At the r2SCAN+rVV10 level, BiSn2Y in P4/mmm shows an interband ε2 (3 eV) of 13 and an interband ε2 (5 eV) of 6.5.